First-principles data

r2SCAN meta-GGA run on Ba8Pt3S (R-3m), Sr substituting for Ba (next to 2 Pt and 1 S), 3.12% Sr finished: density of states within about 0.4 eV of the Fermi level = 0.714 states/eV per atom
r2SCAN meta-GGA run on ZrNiCu4 (F-43m), V substituting for Zr, 25% V finished: density of states within about 0.4 eV of the Fermi level = 0.521 states/eV per atom
BEEF-vdW run on MnPt7Ge2Bi2 (I4/mmm), neutral Mn on the Ge site, 24 atoms/cell finished: density of states within about 0.4 eV of the Fermi level = 0.566 states/eV per atom, spin polarisation near the Fermi level = 10.44 %, net spin moment of the cell = 12.45 μB, largest spin moment on one atom = 4.019 μB
TASK run on Sc2AuAg3 (P4mm), Sc-site W (next to 9 Ag and 1 Au), 1 in every 8 substituted finished: density of states within about 0.4 eV of the Fermi level = 0.321 states/eV per atom
r2SCAN meta-GGA run on Ni3Cu3Al2 (R3m), neutral Al on the Cu site (next to 4 Al, 1 Cu and 3 Ni), 32 atoms/cell finished: density of states within about 0.4 eV of the Fermi level = 0.482 states/eV per atom
r²SCAN+rVV10 run on ZrMoSeTe3 (P3m1), Te-site Sb (site 3 of 3), 1 in every 12 substituted finished: density of states within about 0.4 eV of the Fermi level = 0.412 states/eV per atom
BEEF-vdW run on Y6PtTe3S2 (C2/m), S-site Cl, 1 in every 8 substituted finished: density of states within about 0.4 eV of the Fermi level = 0.471 states/eV per atom
TPSS run on NbSi4C5 (P3m1) finished: density of states within about 0.4 eV of the Fermi level = 0.234 states/eV per atom
TM run on BaAu12 (C2/m), Au-site In (site 2 of 3), 1 in every 24 substituted finished: density of states within about 0.4 eV of the Fermi level = 0.278 states/eV per atom
OFR2 run on Ta4W8PS19Se4 (P1) finished: density of states within about 0.4 eV of the Fermi level = 0.410 states/eV per atom
BEEF-vdW run on In4Sn5 (I4/mmm), neutral Sn vacancy (next to 6 In and 6 Sn), 27 atoms/cell finished: density of states within about 0.4 eV of the Fermi level = 0.493 states/eV per atom
DFT (PBEsol) run on Mg4La4Bi3SbO2 (Amm2) finished: density of states within about 0.4 eV of the Fermi level = 0.465 states/eV per atom, energy of mixing from Mg2La2Sb2O and Mg2La2Bi2O in the I4/mmm structure = 1.440 meV/atom